First-principles data

- Co2Pt (space group Cmcm, No. 63), 90° spin-spiral state: r²SCAN total magnetic moment per atom 0.0 Bohr magnetons per atom
- MgPb3Se4 (space group P-43m, No. 215): GGA-PBEsol formation energy from the elements -0.5 eV atom⁻¹
- VAu2Ag6 (space group C2/m, No. 12): MACE-MPA-0 (machine-learned potential) (remark: not the ground state) volume per atom 18 Å³/atom
- Sr4Ni3PdIn4 (space group Pm, No. 6), -2% (010) biaxial strain: SevenNet-l3i5 (machine-learned potential) volume per atom 24 Å³/atom
- Rh2AgCu3 (space group P4/mmm): HSE (remark: doubtful) volume per atom 14 Å³/atom
- Co2Ga2S5 (space group P63/mmc): rev-vdW-DF2 formation energy from the elements -0.6 eV atom⁻¹
- Cd3Zn2STe4 (space group Cm, No. 8), at 2 GPa: r²SCAN harmonic mean of the directional hole effective masses 0.251 m0
- BaAl2SnO6 (space group R-3), on the lattice of BaAl2PbO6: GGA-PBEsol electron effective mass 0.40 m0
- ZrSi5N8 (space group I-4, No. 82): GGA-PBEsol formation energy from the elements -1.1 eV atom⁻¹
- Fe2Co7Ni3 (space group Cm, No. 8): EAM (force field) volume per atom 11 Å³/atom
- Ca3Al3Sn2NbO14 (space group P321): LDA harmonic mean of the directional hole effective masses 3.144 m0
- HfWN2 (space group P-6, No. 174), +1.6% (10-10) biaxial strain: WC electronic density of states near the Fermi level (within about 0.4 eV) 0.183 states/eV per atom
- FeTi2Si2 (space group Immm): HSE formation energy from the elements -0.4 eV atom⁻¹
- InGa3Al2As2Sb4 (space group P1, No. 1), ε_[010] = -1%, uniaxial: r²SCAN volume per atom 28 Å³/atom
- LaCoAuGa2 (space group P4/nmm): r2SCAN+rVV10 electronic density of states near the Fermi level (within about 0.2 eV) 0.806 states/eV per atom
- TiAl7 (space group Fm-3m, No. 225), -1% (001) biaxial strain: PET-OMat-S (machine-learned potential) total energy per atom referenced to zero strain 1.560 meV atom⁻¹, mean in-plane stress (negative in compression) -1.522 GPa
- BaZn2 (space group Imma, No. 74): HSE formation energy from the elements -0.2 eV atom⁻¹
- VMoCl6 (space group R-3): r²SCAN formation energy from the elements -1.3 eV atom⁻¹
- KIrS2 (space group R-3m, No. 166): HSE a-axis length 3.688 Å, lattice parameter c 20.30 Å, density 6.153 g/cm3, avg. NN distance r_NN 2.581 Å
- Nb7Cr (space group I4/mmm, No. 139): MACE-MPA-0 (machine-learned potential) compression modulus 181 GPa
- SrSc2S3O (space group Cmc21), +1.5% biaxial strain in the (001) plane: DD-RSH-CAM theoretical VBM–CBM gap 2.5 eV
- SnC2N2Se2 (space group P-1, No. 2), lattice fixed to that of SnC2N2S2: HLE16 (remark: doubtful) electron effective mass 0.82 m0
- Pb2CdSnSe4 (space group R-3m): GGA-PBEsol formation energy from the elements -0.5 eV atom⁻¹
- Cr3WTi2C6 (space group C2/m, No. 12), ε_[010] = -1.5%, uniaxial: PBEsol+DMFT largest persistent d-electron local moment in the paramagnet 0.958 μ_B, largest instantaneous d-shell moment m_inst 2.112 μ_B, quasiparticle mass enhancement 1.942
- Mg2Ti2Ir2InAl (space group P-4m2, No. 115), +1% (001) biaxial strain: WC harmonic mean of the directional hole effective masses 0.683 m0
- layered lithium niobite, [1-100] axis strained by +3%, remaining dimensions unchanged: PET-OMAD-S (machine-learned potential) total energy per atom referenced to zero strain 10.94 meV atom⁻¹, uniaxial stress σ (positive in tension) 11.81 GPa
- Pt3NiS8 (space group R-3m, No. 166), biaxially strained by +2.4% in the (10-10) plane, cell otherwise fixed: HSE06+D3 theoretical minimum direct band gap 1.163 eV, total energy per atom referenced to zero strain 7.348 meV atom⁻¹, mean in-plane stress (negative in compression) 2.556 GPa
- LiIrS2 (space group P-3m1, No. 164): GGA-PBEsol (remark: without LO-TO splitting) maximum zone-center phonon frequency (no LO-TO splitting) 352 1/cm
- TaMo8 (space group I4/mmm), +0.5% biaxial strain in the (100) plane: EAM (force field) total energy per atom referenced to zero strain 1.133 meV atom⁻¹, mean in-plane stress (negative in compression) 2.283 GPa
- L12 Pd3Sn (space group Pm-3m, No. 221): r²SCAN longitudinal wave speed c_L in a polycrystal 4.711 km s⁻¹, aggregate shear-wave velocity V_S 2.347 km s⁻¹, θ_D^el 310.5 K
- Zr3SnSe6Te2 (space group P1, No. 1), at 2 GPa: LDA electronic density of states near the Fermi level (within about 0.4 eV) 0.288 states/eV per atom
- FeV2S6 (space group C2/m), +1% uniaxial strain along [010]: PBEsol+DMFT theoretical VBM–CBM gap 0.0 eV